Calculated properties

crystal, space group, system, method, remark, result
Pd4RuTi3, "P4/mmm, no. 123", -, r2SCAN, -, net moment 0.0 μB/atom
monoclinic Sn5Cu6, -, (11-1)-oriented surface, r2SCAN, -, surface energy 0.9 J/m2
In2TeSe, "P-6m2, no. 187", -, a fit to the RPA's screening (on r²SCAN's bands), -, inverse range of the screening 1.12 Å⁻¹
Cr5(PO4)4, P-1, (11-1) surface, r²SCAN+U+rVV10, -, surface energy 0.9 J/m2
MnZn7Cd16Mg8Se32, "I-4, no. 82", -, r²SCAN+rVV10, -, volume 26 Å³/atom
ZnIrZr2, "P2_1/m, no. 11", (10-1)-oriented surface, r2SCAN, -, work function 3.8 eV
Sc4SnN3, P63/mmc, (10-10) surface, r2SCAN, -, work function 3.0 eV
Cd2GeSiP4, "I-4, no. 82", Ni interstitial defect (Ni_i), "r²SCAN, against HSE06's band edges", -, "defect's donor level, below the conduction-band bottom 1.65 eV; defect's deepest level, from the nearer band edge 0.43 eV"
AuLa2P2O, "C2/m, no. 12", -, r2SCAN, -, net moment 0.0 μB/atom
Ba2HoB2O6Cl, "P2_1/m, no. 11", -, HSE06, 4f levels left out, calculated band gap 5.9 eV
Mo2TaO6, "P4_2/mnm, no. 136", -, "r²SCAN (on a learned potential's structures, which DFT didn't relax again where its forces were small, with any size correction from that potential's own relaxations)", -, migration barrier for interstitial Cu along the easiest path 0.726 eV
Ti2GeSi, P21/m, -, r2SCAN, -, shear modulus 92 GPa; Young's modulus 227 GPa
CuPt-ordered In2SbAs, R3m, -, r²SCAN+rVV10, -, density 5.64 g/cm³; energy above competing phases 27 meV/atom; cohesive energy 3.04 eV/atom; states at Fermi level 0.01 per eV per atom
NbSn8Pb23Te32, "Cm, no. 8", -, r²SCAN+rVV10, -, bulk modulus 39 GPa
CaPt5As, P4/mmm, (001) surface, "RPA, on RPBE's structures", -, adsorption energy of H in the RPA -0.45 eV; adsorption energy of CO in the RPA -1.22 eV; adsorption energy of H less that of CO in the RPA 0.77 eV
laitakarite (Bi4Se3), -, -, HSE06 with spin-orbit coupling, -, calculated band gap 0.0 eV